Computed values

With r²SCAN+rVV10, we obtain for AuF3 (P212121) a net magnetization of 0.0 μB/atom.

Calculations on CsIO2F2 (Pca21) with r²SCAN+rVV10 yield a mean atomic volume of 20 Å^3/atom.